Computed values

ZrSeTe (space group P3m1, No. 156), ultrathin sheet, layer count 3; r2SCAN+D3(BJ); work function φ: 4.98 eV